Calculated properties

Vanadium incorporated on the Nb sublattice (site 1 of 2) in Nb$_{3}$Sb in P4$_{2}$/mmc (-2.4% (001) epitaxial strain, dopant fraction 1/24) was studied in DFT (r2SCAN) (remark: doubtful: it includes the strain energy of another functional's geometry), where its ΔE$_{sub}$ equals 0.03 eV.